| crystal | symmetry | method | calculated electronic band gap [eV] |
|---|---|---|---|
| triclinic V2NiO5 | P-1 | r²SCAN+U | 1.23 |